Simulation summary

[transition-state theory on r2SCAN+rVV10] Cu(111) (clean surface), reaction CoCp2 → C10H9Co* + H* (by C-H scission; CoCp2 = bis(cyclopentadienyl)cobalt) at a full inhibitor layer of butanethiol (bound by BuSH → C4H9S* + ½ H2; 6.1 per nm²), less one molecule per cell,, 1.48 nm² cell, gas at 10 Pa (remark: not checked against measurements; assumes that the H is carried off; with estimated vibrations): lg(r_net / s⁻¹) per site, competing pathways excluded, T = 150 °C = -19.3, lg(r_net / s⁻¹) per site, competing pathways excluded, T = 250 °C = -15.8, lg(r_net / s⁻¹) per site, competing pathways excluded, T = 350 °C = -13.5
[collision-limit rate theory on ωB97M-V//ωB97X-D3(BJ)] ligand redistribution NiCl₂(g) + BH₃(g) → NiHCl(g) + BH₂Cl(g) (remark: not checked against measurements; no saddle was found, and the real rate may be far lower; the pair may be trapped as a complex): log10 of an upper bound on the fraction of collisions that lead to reaction at 100 °C in the high-pressure limit = -4.6, log10 of an upper bound on the fraction of collisions that lead to reaction at 200 °C in the high-pressure limit = -3.2, log10 of an upper bound on the fraction of collisions that lead to reaction at 300 °C in the high-pressure limit = -2.4, log10 of an upper bound on the fraction of collisions that lead to reaction at 400 °C in the high-pressure limit = -1.8
[LAK on r2SCAN geometries] amorphous InGaZnO4, O atom (bonded to 3 In and 1 Zn; 2.80 Å from the defect) at an O vacancy holding two H (charge 0; as two H on metals; the missing O was bonded to 2 In, 1 Ga and 1 Zn; nearest metals Ga at 2.1 Å, In at 2.2 Å, Zn at 2.3 Å, In at 2.5 Å and Zn at 3.2 Å) (remark: such values missed their lab check; a learned potential made the glass): ¹⁷O quadrupolar coupling constant C_Q = -1.30 MHz
[B2GP-PLYP-D3(BJ)//ωB97X-D3(BJ)] the gas-phase dissociative ionization e⁻ + AlH2(OSiH3) → AlH(OSiH3)⁺ + H + 2 e⁻ (remark: not checked against measurements): 0 K thermochemical threshold energy = 10.44 eV